First-principles data

[r2SCAN] low-density a-InGaZnO4 (ρ = 5.53 g/cm³), O atom (bonded to 1 In, 1 Ga and 1 Zn; 3.89 Å from the defect) at interstitial H (charge -1; as a hydroxyl; nearest metals Zn at 2.4 Å, Zn at 2.5 Å, Zn at 2.6 Å, In at 3.3 Å and Ga at 3.4 Å) (remark: not checked against measurements; a learned potential made the glass; it may ionize in a larger cell; metals trap two of the electrons, and in HSE06 such forms are almost never as stable as charge +1; includes a lasting rearrangement of the glass; without the cell's charged background, about 0.2 eV higher per unit of positive charge; with the core hole its sign may differ): initial-state O 1s core-level shift (CLS) from the mean O binding energy in the defect-free film = -0.08 eV, initial-state chemical shift of the O 1s XPS binding energy from the same atom's defect-free value = -0.04 eV